formula	symmetry	system	experiment	theory	remark	result
Ba2MnP2O8	C2/m	+0.8% biaxial strain in the (001) plane	-	r2SCAN	-	largest spin moment on one atom 4.307 μB; energy relative to the unstrained cell 0.960 meV/atom; mean in-plane stress, positive in tension 1.153 GPa
tetragonal C₄Fe₈Ga	I4/m, #87	-	-	HSE06	-	largest spin moment on one atom 2.272 μB
tetragonal Cl₄MnRb₂	I4/mmm, #139	-	ordered moment = 4.4 μB (tetragonal, for Mn, 4.2 K)	LDA	-	largest spin moment on one atom 4.237 μB; magnetocrystalline anisotropy (positive for an easy axis) -0.004 meV/atom; magnetocrystalline anisotropy per volume (positive for an easy axis) -0.024 MJ/m³; orbital moment of the most magnetic element 0.006 μB
tetragonal Sn₄V	I4̄2m, #121	-	-	rMS-RPBEl	doubtful	largest spin moment on one atom 1.793 μB